DFT results

DFT-r2SCAN predicts that a Hg substitutional on Cd in wurtz-stannite CdAg2GeS4 (on 1 of 4 sublattice sites) has a substitution energy of 1.2 eV. r²SCAN+D3(BJ) predicts that a Mg substitutional on Al in Al2GaInN4 (I-42m) (on 1 of 8 sublattice sites) has a substitution energy of 3.2 eV. r²SCAN+rVV10 gives a Fe substitutional on Cd in chalcopyrite cadmium tin diarsenide (on 1 of 8 sublattice sites) (remark: doubtful: it includes the strain energy of another functional's geometry) a substitution energy of 1.0 eV. DFT-r2SCAN gives a Li substitutional on Si in epsilon-iron monosilicide (P2_13) (on 1 of 16 sublattice sites) (remark: doubtful: the cells may be in different spin or electronic states, so their differences needn't come from the stated change) a substitution energy of 1.0 eV. DFT-PBEsol predicts that a Cu substitutional on Co in AlFeCo2 (Fm-3m) (on 1 of 16 sublattice sites) has a substitution energy of 0.8 eV. DFT (LDA) predicts that Al substituting for Ge (site 2 of 2) in Ge2Bi2Te5 (R3m) (1 in 8) (remark: doubtful: it includes the strain energy of another functional's geometry) has a substitution energy of -0.2 eV. OFR2 gives an Os substitutional on Fe (next to 1 Fe, 7 Ru and 6 V) in Fe3Ru3V2 (R3m) (on 1 of 12 sublattice sites) (remark: doubtful: it includes the strain energy of another functional's geometry) a substitution energy of 1.5 eV. SG4 predicts that Si substituting for Al in Sc3Zn8Al (R3m) (1 in 4) (remark: doubtful: it includes the strain energy of another functional's geometry) has a substitution energy of 0.5 eV. DFT-PBEsol predicts that Ga substituting for Co in CoNi3Al4 (C2/m) (1 in 4) has a substitution energy of 1.6 eV. DFT-HSE06 predicts that Lu substituting for Y (next to 1 Pt, 2 S and 3 Se) in Y4PtSe2S (P2/m) (1 in 16) (remark: doubtful: it includes the strain energy of another functional's geometry) has a substitution energy of 0.4 eV. DFT-PBEsol predicts that a Zn substitutional on Al in Al2PtHf2 (P4/mbm) (on 1 of 16 sublattice sites) has a substitution energy of 0.6 eV. r²SCAN+D3(BJ)-ATM gives a Zn substitutional on Cu in copper aluminum selenide (P4_2/m) (on 1 of 8 sublattice sites) (remark: doubtful: it includes the strain energy of another functional's geometry) a substitution energy of 1.1 eV. DFT-r2SCAN gives an In substitutional on Zn in ZnCoSr3O6 (R-3c) (on 1 of 4 sublattice sites) a substitution energy of -1.3 eV. PET-OMAD-S (machine-learned potential) gives N substituting for Te in PdTe2 (P-3m1) (1 in 18) a substitution energy of 3.9 eV. SCAN+rVV10 gives a Gd substitutional on Y in Pd5YTe (P4/mmm) (on 1 of 4 sublattice sites) (remark: doubtful: it includes the strain energy of another functional's geometry) a substitution energy of 0.3 eV. r²SCAN+D3(BJ) predicts that an Y substitutional on La (site 1 of 2) in W2La2O9 (P-1) (on 1 of 4 sublattice sites) has a substitution energy of 0.6 eV.